1. Cl4OsSc4 (C2/c), (001) surface plane, 12.1 Å slab: GGA-PBEsol work function 3.37 eV
2. Au2In2Pd3Sn (R3m), (11-20) surface plane, 6.6 Å slab: HSE work function 4.52 eV
3. AuLa2 (Pnma), (001) surface plane, 18.8 Å slab: WC work function 1.55 eV
4. Ag3La4Pd (P4/mmm), (110) surface plane, 7.9 Å slab: GGA-PBEsol work function 2.98 eV